Calculated properties

Q: What does PBE0-D3(BJ)//ωB97X-D3(BJ) give for the gas-phase DEA reaction Ru(O)H + e⁻ → RuH⁻ + O (remark: not checked against measurements)?
A: The thermochemical threshold at 0 K is 4.19 eV.

Task: estimate the B2GP-PLYP-D3(BJ)//ωB97X-D3(BJ) result for dissociative electron ionisation of an isolated TaO(NH2)3 molecule giving neutral Ta(NH2)3, O⁺ and 2 outgoing electrons (remark: not checked against measurements).
Answer: thermochemical threshold at 0 K 22.17 eV